Simulation summary

rev-vdW-DF2 run on Al diffusion along the coincidence interface of Cu(111) with two sheets of graphene, 12:13 surface unit cell match, twist angle 16.1°, graphene strain -1.5% and -1.5% (remark: the same calculation in r2SCAN missed its lab check; an idealized interface) finished: E_seg relative to the most stable bulk Cu site (negative = bound) = -0.08 eV
PBEsol run on Pd diffusing along the Cu(111)/TiN(111) CSL interface (Ti termination), 4:3 heterointerface supercell, azimuthal angle 30°, misfit strain of -2.4% and -2.4% accommodated in TiN (remark: the same calculation in r2SCAN missed its lab check; an idealized interface; may depend on the cell's width) finished: E_seg relative to the most stable bulk Cu site (negative = bound) = -0.27 eV
PBEsol run on C diffusion along the Σ17 (410)[001] symmetric tilt grain boundary in fcc Cu (remark: the same calculation in r2SCAN missed its lab check) finished: E_seg relative to the most stable bulk Cu site (negative = bound) = -0.97 eV
r2SCAN run on zinc diffusion along the CSL heterointerface of Cu(111) and Al-terminated α-phase Al2O3(0001), 13:4 heterointerface supercell, azimuthal angle 13.9°, misfit strain of -4.2% and -4.2% accommodated in Al2O3 (remark: this method missed its lab check; an idealized interface; metastable, as the host can rebuild around the defect; the cell's two interfaces act on each other across the thin layer) finished: E_seg relative to the most stable bulk Cu site (negative = bound) = -0.55 eV
PBEsol run on Ru diffusion along the coincidence interface of Cu(111) with Ru(0001), 13:12 surface cells in registry, relative rotation 16.1°, ruthenium strained by -2.7% and -2.7% (remark: the same calculation in r2SCAN missed its lab check; an idealized interface) finished: E_seg relative to the most stable bulk Cu site (negative = bound) = -0.43 eV